Computed values

Formula; Symmetry; System; Method; Density of electronic states g(E) within roughly 0.4 eV on either side of the Fermi level [states/eV per atom]
Ca2Pd3Sb4; I4/mmm; neutral Sb-on-Pd antisite (site 3 of 3), 36-atom cell; r2SCAN+SOC; 0.377
CaGe₂Pd₄; P4₂/mnm, tetragonal; Li on the Pd site, substitution level 1/16; MS0; 0.438
In₅Te₈Zn; C2, monoclinic; neutral F interstitial defect, 28-atom supercell; PBEsol; 0.280
La₃Sn₂Zn₂; Immm, orthorhombic; neutral O interstitial defect, 35-atom supercell; N12; 0.896